First-principles data

We ran ωB97M-V//ωB97X-D3(BJ) on the gas-phase reaction HCl + Si(NH2)(OSiH3)3 → NH3 + SiCl(OSiH3)3 (second reactant: a molecular model of an amino group on oxide; surface modeled: silicon oxynitride) and found that its Eckart tunneling factor at the highest transition state (100 °C) is 1, its Eckart tunneling factor at the highest transition state (200 °C) is 1, its Eckart tunneling factor at the highest transition state (300 °C) is 1 and its Eckart tunneling factor at the highest transition state (400 °C) is 1.